Calculated properties

HfNbMo2N4 (P3m1) / hybrid DFT (HSE06) (remark: doubtful: it includes the strain energy of another functional's geometry) / energy of formation -0.73 eV/atom
Al2IClBr4 (P1) / rev-vdW-DF2 / energy of formation -1.39 eV/atom
Mg<sub>3</sub>Zn<sub>3</sub>GeSe<sub>8</sub> (C2/m) / DFT-LDA / energy of formation -0.66 eV/atom
Ta<sub>2</sub>NbIr (Fm-3m) / DFT (r2SCAN) / energy of formation -0.44 eV/atom
Cd3PBrI2 (Pm) / AM05 / energy of formation -0.51 eV/atom
YScAs (P4/nmm) / PET-MAD-S 1.6 (machine-learned potential) / energy of formation -1.17 eV/atom
Cd<sub>2</sub>SnSiAs<sub>4</sub> (I-42m) / hybrid DFT (HSE06) / energy of formation -0.16 eV/atom
HfZrGe2O8 (I-4m2) / MACE-MPA-0 (machine-learned potential) / energy of formation -2.71 eV/atom
CsLiMgTe<sub>2</sub> (I-4m2) / PET-MAD-S 1.6+D3(BJ) (machine-learned potential) / energy of formation -1.30 eV/atom
La<sub>2</sub>Pt<sub>2</sub>IBr (C2/m) / rev-vdW-DF2 / energy of formation -1.53 eV/atom
Na2MgSnSe4 (I-4) / DFT (r2SCAN) / energy of formation -1.06 eV/atom
Zr<sub>3</sub>PtGa<sub>5</sub> (P-62m) / OFR2 (remark: doubtful: it includes the strain energy of another functional's geometry) / energy of formation -0.69 eV/atom